{"formula": "LiCd2InS4", "sg": "I-42m", "xc": "hybrid DFT (HSE06)", "calculated least direct gap [eV]": 2.71, "calculated band gap with spin-orbit coupling [eV]": 2.69}
{"formula": "Sc3PdZn8", "sg": "R3m", "xc": "DFT (r2SCAN)", "bulk modulus [GPa]": 100}
{"formula": "Ba3PbZr2O9", "sg": "P-3m1", "xc": "DFT (r2SCAN)", "hole mass (in the ab plane) [m_e]": 2.1, "hole mass (along c) [m_e]": 2.1}
{"formula": "CaY2BiO6", "sg": "R3", "xc": "hybrid DFT (HSE06)", "calculated band gap [eV]": 1.29}
{"formula": "ordered Hf0.5Ti0.5PdCuIn", "sg": "P-4m2", "xc": "DFT (r2SCAN)", "absorption of a small sphere in water (400 to 700 nm) [μm²/μm³]": 15, "absorption of a small sphere in water (700 to 1350 nm) [μm²/μm³]": 5.7}
{"formula": "Cs2AgPmCl6", "sg": "Fm-3m", "xc": "r2SCAN+rVV10", "nearest neighbours (Ag–Cl) [Å]": 2.69, "nearest neighbours (Pm–Cl) [Å]": 2.69, "nearest neighbours (Cs–Cl) [Å]": 3.81}
{"formula": "CaAuGa3", "sg": "Cmcm", "xc": "DFT (r2SCAN)", "states at Fermi level with spin-orbit coupling [per eV per atom]": 0.31}
{"formula": "monoclinic thallium gallium selenide", "xc": "r2SCAN+rVV10", "electrons per atom (filled shells, Tl 6s)": 1.9, "band centre from the valence band top (filled shells, Tl 6s) [eV]": -4.65, "electrons per atom (filled shells, Tl 6p)": 0.9, "electrons per atom (filled shells, Ga 4s)": 1.0, "band centre from the valence band top (filled shells, Ga 4s) [eV]": -7.36, "electrons per atom (filled shells, Ga 4p)": 1.8}
{"formula": "Na4MnSn3S8", "sg": "R-3m", "xc": "DFT (r2SCAN)", "field gradient Vzz (Mn) [×10²¹ V/m²]": 0.51, "field gradient's asymmetry (Mn)": 0.00, "quadrupole coupling size (Mn) [MHz]": 4.05, "highest NQR line (Mn) [MHz]": 1.22, "field gradient Vzz (Sn) [×10²¹ V/m²]": 4.17, "field gradient's asymmetry (Sn)": 0.21}
{"formula": "Ta7Co6", "sg": "R-3m", "xc": "DFT (r2SCAN)", "mean Bader charge (Ta) [e]": 0.67, "mean Bader charge (Co) [e]": -0.78}
{"formula": "In2GePo", "sg": "I-42d", "xc": "r2SCAN+rVV10", "formation energy [eV per atom]": -0.12}
{"formula": "La2Ni4AlSn3", "sg": "P-4m2", "xc": "DFT (r2SCAN)", "unscreened plasma energy of free electrons [eV]": 4.00, "least unscreened plasma energy over polarisations [eV]": 3.13, "lowest plasmon [eV]": 13.68, "plasmonic quality −ε1/ε2 at 633 nm": 0.06, "sunlight absorbed by an opaque piece [%]": 44, "daylight through a 10 nm film [%]": 37}